First-principles data

HSE06 predicts that a Si vacancy near the interface of SiO2 on Si(001) under 1.5% biaxial tension (7.6 Å into the Si from interface 1, at a site bonded to 4 Si) (remark: one site in one model; this method missed its lab check) has a Fermi energy relative to the Si VBM at which charge states +1 and 0 are equally stable of 0.09 eV, an energy from the +1/0 defect level up to the conduction band minimum of silicon of 0.79 eV, a thermodynamic transition level ε(+1/0) relative to the valence band maximum of amorphous SiO2 of 3.59 eV, a depth of the (+1/0) defect level below the conduction band edge of amorphous SiO2 of 3.89 eV, a Fermi energy relative to the Si VBM at which charge states 0 and -1 are equally stable of 0.55 eV and an energy from the 0/-1 defect level up to the conduction band minimum of silicon of 0.33 eV. HSE06 predicts that an O vacancy near the interface of HfO2/SiO2 on Si(001) (2.6 Å into the amorphous SiO2 from interface 4, the lower (001) face of Si against SiO2, at a site bonded to 2 Si) (remark: one site in one model; one charge is only metastable; includes a wider rearrangement of the stack; not converged with the cell's size; this method missed its lab check) has a Fermi energy relative to the Si VBM at which charge states +1 and 0 are equally stable of -1.07 eV, an energy from the +1/0 defect level up to the conduction band minimum of silicon of 2.19 eV, a thermodynamic transition level ε(+1/0) relative to the valence band maximum of amorphous HfO2 of 2.15 eV, a depth of the (+1/0) defect level below the conduction band edge of amorphous HfO2 of 3.40 eV, a thermodynamic transition level ε(+1/0) relative to the valence band maximum of amorphous SiO2 of 2.74 eV and a depth of the (+1/0) defect level below the conduction band edge of amorphous SiO2 of 4.73 eV.